Simulation summary

Q: What does r2SCAN+rVV10 give for UO₂(SeO₃) (P2₁/m, No. 11)?
A: The elastic constant (C11) is 145 GPa, the elastic constant (C12) is 32.4 GPa, the elastic constant (C13) is 0.6 GPa, the elastic constant (C22) is 94.9 GPa, the elastic constant (C23) is 18.3 GPa and the elastic constant (C33) is 45.9 GPa.

Task: estimate the r2SCAN shifted to the HSE06 gap result for PbAl2O5 (Cmcm).
Answer: refractive index at long wavelengths 1.96, electronic permittivity 3.82, refractive index at 589 nm 2.03, birefringence at long wavelengths 0.212, birefringence at 589 nm 0.261 and Abbe number 17